First-principles data

Task: estimate the HSE result for V_O + S near the interface of a-Al2O3 on a-InGaZn4O7 (0.1 Å into the a-Al2O3 from interface 1) (remark: one site in one model; the defect moves or rebonds away from this site; its depth differs with its charge; this method missed its lab check).
Answer: a_iso (33S, atom with the most spin, q = +3) 11.4 MHz

Task: estimate the HSE result for a Si DB (Ge, O and Si back bonds) + S near the interface of HfO2/SiO2 with Si0.75Ge0.25(001) pseudomorphic to Si (depth 0.6 Å in Si0.75Ge0.25 from interface 1, upper Si0.75Ge0.25(001)/SiO2 interface) (remark: one site in one model; this method missed its lab check).
Answer: a_iso (33S, atom with the most spin, q = 0) 10.1 MHz

Q: What does HSE give for V_O + S near the interface of a-SiO2 on a-InGaZnO4 (0.8 Å into the a-InGaZnO4 from interface 1) (remark: one site in one model; this method missed its lab check)?
A: The a_iso (33S, atom with the most spin, q = +1) is 44.2 MHz.

Q: What does HSE06+D3(BJ) give for S on O's site near the interface of amorphous Al2O3 on monolayer MoS2 (1.0 Å deep in the a-Al2O3 layer measured from interface 1, bonded to 3 Al) (remark: one site in one model; this method missed its lab check)?
A: The a_iso (33S, atom with the most spin, q = +1) is 96.0 MHz.

Q: What does HSE give for V_O + S near the interface of a-HfO2 on a-In3GaZn2O8 (0.1 Å into the a-HfO2 from interface 1) (remark: one site in one model; this method missed its lab check)?
A: The a_iso (33S, atom with the most spin, q = +3) is 43.5 MHz.

Q: What does HSE give for V_O + S near the interface of a-Al2O3 on a-InGa3Zn2O8 (0.7 Å into the a-Al2O3 from interface 1) (remark: one site in one model; its depth differs with its charge; this method missed its lab check)?
A: The a_iso (33S, atom with the most spin, q = +3) is 22.5 MHz.

Task: estimate the HSE result for an O vacancy with added S near the interface of amorphous HfO2 on amorphous In2O3 (1.0 Å into the amorphous HfO2 from interface 1) (remark: one site in one model; this method missed its lab check).
Answer: a_iso (33S, atom with the most spin, q = +1) 85.2 MHz